First-principles data

At the MS0 level, the (11-20) surface of CaGeSeO6 (space group P312) (9.8 Å film) shows a VBM depth below vacuum of 7.43 eV.
At the DFT (r2SCAN) level, a (010)-oriented monoclinic In2Cs2As2O surface (space group C2/m) (film 10.8 angstroms in thickness) shows a VBM depth below vacuum of 3.90 eV.
At the mTASK level, the (001) surface of K2Pd3Te4 (space group Fmmm) (6.7 Å film) shows a VBM depth below vacuum of 3.20 eV.
At the DFT (r2SCAN) level, a (001)-oriented monoclinic BaSiSe3 surface (space group C2/m) (film 21.3 angstroms in thickness) shows a VBM depth below vacuum of 5.12 eV.
According to DFT (LDA), a 2D form of monoclinic Mo2SSe2Te (space group Cm) (4L) (remark: doubtful) has a VBM depth below vacuum of 4.91 eV.
According to r2SCAN+rVV10, a (110)-oriented orthorhombic HgAg2GeSe2Te2 surface (space group Fmm2) (film 12.3 angstroms in thickness) (remark: doubtful: the cells may differ in a second way, such as a distortion that only some of them made, so their differences needn't come from the stated change) has a VBM depth below vacuum of 5.72 eV.
At the DFT (r2SCAN) level, a (11-20)-oriented trigonal SnYCsCl6 surface (space group P312) (film 14.3 angstroms in thickness) shows a VBM depth below vacuum of 6.48 eV.
At the hybrid DFT (HSE06) level, a (001)-oriented monoclinic SnSrS2 surface (space group P2_1/m) (film 11.8 angstroms in thickness) shows a VBM depth below vacuum of 2.87 eV.
According to HISS, a neutral N vacancy in a sheet of CuC3NH4I (40-atom cell) (remark: doubtful) has a VBM depth below vacuum of 5.46 eV.
According to TM, a (11-20)-oriented rhombohedral SrBaTe2 surface (space group R3m) (film 9.4 angstroms in thickness) has a VBM depth below vacuum of 4.28 eV.
At the r2SCAN+D4 level, a (100)-oriented tetragonal Al2CaTe4 surface (space group P4/nbm) (film 4.0 angstroms in thickness) shows a VBM depth below vacuum of 5.72 eV.
At the vdW-DF level, a (11-20)-oriented trigonal CrTl2NaCl6 surface (space group P-3m1) (film 13.8 angstroms in thickness) shows a VBM depth below vacuum of 6.21 eV.
According to rSCAN, iodine on the chlorine site in a sheet of scandium oxychloride (ScOCl) (1 in every 8 substituted) (remark: doubtful) has a VBM depth below vacuum of 7.45 eV.
According to HISS+SOC, a (010)-oriented rhombohedral AgNaF2 surface (space group R-3m) (film 9.8 angstroms in thickness) has a VBM depth below vacuum of 7.03 eV.
According to HSEsol, a (11-20)-oriented rhombohedral InCdSbSe surface (space group R3m) (film 6.7 angstroms in thickness) has a VBM depth below vacuum of 5.49 eV.
According to DFT-PBEsol, the (100) surface of BeCdSe2 (space group Pmn21) (11.7 Å film) has a VBM depth below vacuum of 5.86 eV.
At the EV93 level, a (10-10)-oriented hexagonal Al2GaAs3 surface (space group P6_3mc) (film 6.9 angstroms in thickness) shows a VBM depth below vacuum of 4.95 eV.
According to DFT-PBEsol, the (110) surface of Cs2SeCl6 (space group Fm-3m) (3.6 Å film) has a VBM depth below vacuum of 6.68 eV.
At the DFT (r2SCAN) level, the (010) surface of Pb4Cd2S3Se3 (space group C2/m) (18.5 Å film) shows a VBM depth below vacuum of 4.51 eV.
At the DFT (r2SCAN) level, a (11-20)-oriented rhombohedral Zn3MgSe3Te surface (space group R3m) (film 8.2 angstroms in thickness) shows a VBM depth below vacuum of 5.87 eV.
At the rVV10 level, a 2D form of orthorhombic InScS3 (space group Cmc2_1) (2L) shows a VBM depth below vacuum of 6.49 eV.
According to DFT-PBEsol, a 2D form of tetragonal ZrOTe (space group P4/nmm) (2L) has a VBM depth below vacuum of 5.04 eV.
According to HISS, a (0001)-oriented rhombohedral neodymium oxyfluoride surface (film 13.0 angstroms in thickness) has a VBM depth below vacuum of 7.29 eV.
According to DFT (r2SCAN), a (11-20)-oriented rhombohedral lanthanum cobalt manganite surface (film 8.2 angstroms in thickness) has a VBM depth below vacuum of 4.91 eV.